Calculated properties

Formula	System	Method	Remark	Smallest bond length d(Ru–Ru) [Å]	Largest bond length d(Ru–Ru) [Å]	Distance from surface Ru to the bonded Cl atom of the adsorbate [Å]
Ru(0001), with a quarter layer of O in hcp hollows (2×2)	surface Ru atom (bonded to 9 Ru, and to Cl of the adsorbate; 1.2 Å below the adsorbate-free surface's top heavy atom; one of 3 alike) beside reacted SiCl4 (split into Cl2Si (on O and Ru) and 2 × Cl (on Ru)), coverage 0.99 per nm²	r2SCAN+rVV10	other products may be lower	2.56	2.72	2.45